Simulation summary

compound  space group  theory  result
orthorhombic Bi1 Cd1 I1 O2  Cmcm, orthorhombic  r²SCAN+D4  m*_DOS,e 0.82 m_0; smallest splitting between the lowest and next conduction bands near the conduction band minimum 1.11 eV; electron effective mass in the lightest direction 0.35 m_0; electron effective mass in the heaviest direction 2.63 m_0; energy separation to the next conduction band at the CBM 1.34 eV; valence-band DOS effective mass 5.81 m_0
CsMnCrBr6  F-43m  r²SCAN+U+rVV10  m*_DOS,e 0.58 m_0; smallest splitting between the lowest and next conduction bands near the conduction band minimum 1.51 eV; electron effective mass in the lightest direction 0.44 m_0; electron effective mass in the heaviest direction 0.44 m_0; energy separation to the next conduction band at the CBM 1.72 eV; valence-band DOS effective mass 4.41 m_0
chalcopyrite ZnSiAs₂  -  r²SCAN+rVV10  m*_DOS,e 0.58 m_0; electron effective mass in the lightest direction 0.29 m_0; electron effective mass in the heaviest direction 0.57 m_0; energy separation to the next conduction band at the CBM 0.36 eV; valence-band DOS effective mass 0.40 m_0; smallest principal effective mass of holes 0.29 m_0
Rb2PdPt2Te4  Fmmm  r²SCAN+rVV10  m*_DOS,e 1.06 m_0; electron effective mass in the lightest direction 0.22 m_0; electron effective mass in the heaviest direction 2.62 m_0; energy separation to the next conduction band at the CBM 0.64 eV; valence-band DOS effective mass 0.78 m_0; smallest principal effective mass of holes 0.33 m_0
trigonal Bi1 I1 S1  P3m1, trigonal  r²SCAN+rVV10  m*_DOS,e 1.83 m_0; electron effective mass in the lightest direction 1.25 m_0; electron effective mass in the heaviest direction 1.89 m_0; energy separation to the next conduction band at the CBM 0.71 eV; valence-band DOS effective mass 5.35 m_0; smallest principal effective mass of holes 0.85 m_0
tetragonal F4 Fe1 I1 Tl2  P4/mmm, tetragonal  r2SCAN  m*_DOS,e 23.45 m_0; electron effective mass in the lightest direction 36.3 m_0; energy separation to the next conduction band at the CBM 0.21 eV; valence-band DOS effective mass 3.07 m_0; smallest principal effective mass of holes 0.41 m_0; separation ΔE between the top valence band and the next lower band at the hole band edge 0.00 eV
triclinic Br2 Nb1 Se2  P-1, triclinic  r²SCAN+rVV10  m*_DOS,e 2.72 m_0; electron effective mass in the lightest direction 0.60 m_0; electron effective mass in the heaviest direction 5.27 m_0; energy separation to the next conduction band at the CBM 0.79 eV; valence-band DOS effective mass 3.72 m_0; smallest principal effective mass of holes 1.05 m_0
W2MoTe2Se4  Amm2  r²SCAN+D4  m*_DOS,e 2.96 m_0; smallest splitting between the lowest and next conduction bands near the conduction band minimum 0.25 eV; electron effective mass in the lightest direction 0.78 m_0; electron effective mass in the heaviest direction 1.89 m_0; energy separation to the next conduction band at the CBM 0.48 eV; valence-band DOS effective mass 1.82 m_0